Computed values

WC run on BaTiO₃ (P6₃/mmc), in the unit cell of BaCoO₃ finished: theoretical smallest direct gap = 0.868 eV; vs experiment: unstrained BaTiO3 (tetragonal, P4mm): smallest direct gap = 3.13 eV (single crystal, 298 K, from k^2 extrapolation, optical absorption edge)